Simulation summary

Crystal  Space group  System  Method  Remark  Result
InSb  P3m1  neutral In-on-Sb antisite, 36-atom cell  PBE  -  average nearest-neighbor outward relaxation at the defect site -0.009 Å; maximum host-atom displacement Δr_max 0.067 Å
BiNbO4  #141  -  WC  -  me* 0.48 mₑ
Sn3Ge2SiN8  #6  substitutional S on the N site (site 1 of 8), 12.5% S doping  r²SCAN  -  lattice parameter a 8.773 Å; b-axis length 3.210 Å; unit-cell parameter c 8.931 Å; avg. dopant–NN distance (3 neighbors) 2.359 Å; per-atom volume change ΔV/V0 12.34 %
L12 CdPt3  -  substitutional La on the Cd site, 1 out of 8  PBEsol  doubtful  ΔE_sub -2.26 eV